Computed values

r²SCAN+rVV10 run on isolated Mo adatom on strained Ti(0001) (in-plane ε_xx = ε_yy = −3%) (remark: this method missed its lab check on metal adatoms; probably depends on the cell's size; functionals disagree on its spin; the clean slab's structure differs between functionals) finished: adsorption energy from the free atom (negative if bound) = -4.266 eV
rev-vdW-DF2 run on single Ti adatom on diamond(111) with one H on each top C atom (remark: the same calculation in r2SCAN+rVV10 missed its lab check on metal adatoms) finished: adsorption energy from the free atom (negative if bound) = -0.287 eV